LaYNi2Ge4 [Amm2] was studied in PBEsol+DMFT, where its calculated E_gap equals 0.0 eV.

Within r2SCAN, BaOCl [C2/m] is found to have a conduction-band effective mass of 0.82 mₑ.

Within HSE06, VWO4 [Pmc21] (in the TiVO4 lattice) is found to have a net magnetization of 0.3 Bohr magnetons per atom.

Within r2SCAN, HfZr3Pb2As2 [P-3m1] (P-3m1 order with 17% unlike pairs) is found to have a calculated density of 9.269 g/cm3, a ⟨d_NN⟩ of 2.756 Å, an a-axis lattice constant of 3.841 Å and a unit cell dimension c of 28.50 Å.

Within r2SCAN, monoclinic YNbO4 ([100]–[010] shear strain: +3.38%) is found to have a hole effective mass (harmonic mean over directions) of 1.843 mₑ, a strain energy E_s of 2.502 meV/atom and a shear stress τ of 1.888 GPa.

Within evGW@r2SCAN, Li3BiO4 [I-43m] is found to have an onset energy of strong light absorption (abs. coeff. 10/μm) of 4.282 eV, an optical reflectivity at a wavelength of 589 nm of 10.25 %, a refractive index at 589 nm of 1.942, an extinction coefficient at 589 nm of 0.000, a refractive index at 193 nm of 1.710 and an extinction coefficient at 193 nm of 0.766.

Ga4P3Bi [I-42m] was studied in HLE17, where its onset energy of strong light absorption (abs. coeff. 10/μm) equals 1.899 eV, its optical reflectivity at a wavelength of 589 nm equals 39.08 %, its refractive index at 589 nm equals 4.115, its extinction coefficient at 589 nm equals 0.925, its refractive index at 193 nm equals 1.359 and its extinction coefficient at 193 nm equals 2.364.

TiNb2Ir4Al [R-3m] was studied in MS-PBEl, where its cell volume per atom equals 15 A^3/atom.

Within PET-MAD-S 1.6 (machine-learned potential), Zn2CdBe4STe6 [Cm] is found to have a formation enthalpy of -0.6 eV/atom.

A two-dimensional crystal of InGaSSe (strained +0.75% along both in-plane axes) was studied in GLLB-SC, where its hole effective mass (harmonic mean over directions) equals 0.678 mₑ.

Within PBEsol, Ga7P2Bi4Sb [R3m] is found to have an electronic DOS in a window of about ±0.4 eV centered on the Fermi energy of 0.125 states/eV per atom.

6R-TaSe2 (P = 4.5 GPa) was studied in OFR2, where its electronic DOS in a window of about ±0.2 eV centered on the Fermi energy equals 0.571 states/eV per atom.